According to r2SCAN on HSE06 geometries, a boron antisite on the nitrogen site in zinc-blende BN (charge 0, spin 1, about Cs symmetry, nucleus: B with 4 B at 1.59 to 1.74 Å, part of the defect and with the most spin) (remark: the ground state is unsure) has a ¹¹B quadrupolar coupling constant C_Q of -3.68 MHz and a ∫(ρ↑ − ρ↓) dV over the atom's Voronoi cell of 0.710 electrons.